First-principles data

[SOGGA11] Na3In3SeS5 (P31m, no. 157): ΔH_mix relative to NaInSe2 (P-3m1) and NaInS2 (P-3m1) = 4.220 meV/atom